H-decorated Sn_In defect in the near-interface region of a-Al₂O₃ on bixbyite In₂O₃(001), 0.9 Å into the bixbyite In2O3 from interface 1
functional: HISS
remark: one site in one model; one charge is only metastable; the passivant doesn't stay bonded at the defect; its depth differs with its charge; the same calculation in HSE06 missed its lab check
+2/+1 thermodynamic transition level with respect to the VBM of bixbyite In₂O₃: 6.24 eV